Calculated properties

- MnRuNiGa (space group F-43m): r²SCAN net magnetic moment μ 1.0 μB/atom
- CLa$_6$Sb$_2$, thin film exposing the (111) face, ~12 Å thick, indexed on the ordered crystal's axes, outermost La replaced by Gd: r²SCAN net magnetic moment μ 2.7 μB/atom
- CoPt3Cu3 (space group R3m), (11-20) surface, 5.3 Å film: LDA net magnetic moment μ 0.2 μB/atom
- intermetallic FeIrCo$_4$(110) surface (space group Pmmm), t$_{film}$ = 8.2 Å: PBEsol (remark: not the ground state) net magnetic moment μ 1.5 μB/atom
- MgLa2VO6 (space group R-3), (11-20) surface, 5.5 Å film: PBEsol net magnetic moment μ 0.1 μB/atom
- L12 Mn3Sb (space group Pm-3m), (111) surface, 8.7 Å film: r²SCAN net magnetic moment μ 2.8 μB/atom
- intermetallic MnCu$_3$Al$_4$(110) surface (space group P4/mmm), t$_{film}$ = 10.3 Å: LDA net magnetic moment μ 0.4 μB/atom
- barium tantalum rhodium oxide BaTaRhO$_6$ (space group P312): LDA net magnetic moment μ 0.2 μB/atom
- UFe2Si2 (space group No. 139): PBEsol net magnetic moment μ 0.1 μB/atom
- MnO$_5$Se$_2$ (space group C2/c): r2SCAN+rVV10 net magnetic moment μ 0.6 μB/atom
- V2Sn3Se10 (space group C2/m): HSE12s net magnetic moment μ 0.2 μB/atom
- NbNiSi2 (space group P4/nmm), (100) surface, 3.5 Å film: HISS net magnetic moment μ 0.0 μB/atom
- intermetallic MnPd$_4$Al$_5$(110) surface (space group P4/mmm), t$_{film}$ = 6.4 Å: r²SCAN net magnetic moment μ 0.4 μB/atom
- GeTiSe3 (space group R-3): LDA net magnetic moment μ 0.0 μB/atom
- intermetallic RuCo$_4$Rh$_4$ (space group Cm): r²SCAN net magnetic moment μ 1.1 μB/atom
- sodium samarium telluride NaSmTe$_2$ (space group R-3m): r²SCAN (remark: doubtful: the cell isn't fully relaxed) net magnetic moment μ 1.3 μB/atom
- radium chromium sulfide RaCrS$_2$, thin film exposing the (001) face, ~9 Å thick, indexed on the ordered crystal's axes, outermost S replaced by Se: r²SCAN net magnetic moment μ 1.0 μB/atom
- MnNiGe (space group Cmcm): PBEsol net magnetic moment μ 0.9 μB/atom
- CoHf$_4$Ir$_4$Ni$_3$Zr$_4$ (space group P-43m): HSE12s net magnetic moment μ 0.1 μB/atom
- Pt2Ni8Ga (space group C2/m), (110) surface, 3.5 Å film: PBEsol net magnetic moment μ 0.5 μB/atom
- FeLa$_2$MgS$_3$Se$_3$ (space group R3): PBEsol net magnetic moment μ 0.2 μB/atom
- zircon-type gadolinium vanadate(100) surface, t$_{film}$ = 10.8 Å: r²SCAN net magnetic moment μ 1.2 μB/atom
- francium potassium chromium oxide FrK$_2$CrO$_4$ (space group I-42m): r²SCAN net magnetic moment μ 0.1 μB/atom
- intermetallic Co$_2$Pt, thin film exposing the (110) face, t$_{film}$ ≈ 7 Å, surface ∥ parent {100}_cubic, outermost Co → Rh: PBEsol+SOC net magnetic moment μ 0.8 μB/atom
- Pd2Ni (space group Immm): WC net magnetic moment μ 0.5 μB/atom
- Ba$_2$O$_{12}$Os$_2$PbSn (space group C2): vdW-DF2 net magnetic moment μ 0.1 μB/atom
- intermetallic Fe$_3$Ni(010) surface (space group Immm), t$_{film}$ = 9.8 Å: PBEsol net magnetic moment μ 2.2 μB/atom
- iron cobalt silicide Fe$_8$Co$_2$Si (space group C2/m): LDA net magnetic moment μ 1.9 μB/atom
- manganese aluminum silicide MnAlSi (space group I4mm), (110) surface, t$_{film}$ = 8.5 Å: vdW-DF-C09 net magnetic moment μ 0.3 μB/atom
- intermetallic IrRh$_2$Co$_4$Ni (space group I4/mmm): BEEF-vdW net magnetic moment μ 1.1 μB/atom
- intermetallic Fe$_3$Pt$_2$, thin film exposing the (001) face, t$_{film}$ ≈ 9 Å, surface ∥ parent {100}_cubic, outermost Fe → Mn: vdW-DF-cx+SOC net magnetic moment μ 2.3 μB/atom
- BaFMnP(100) surface (space group P4/nmm), t$_{film}$ = 3.9 Å: LDA net magnetic moment μ 0.8 μB/atom